Simulation summary

With r2SCAN+rVV10, we obtain for monoclinic Ge3As2P [C2/m, no. 12] a CB effective mass mn* within the layers of 0.25 m_0, a m*_DOS (electrons) of 0.41 m_0, a conduction-band effective DOS at 300 K of 6.7e+18 cm⁻³, a spacing of the two lowest CBs of 0.14 eV, a mh* of 0.40 m_0 and an in-plane hole effective mass m*h,∥ of 0.59 m_0.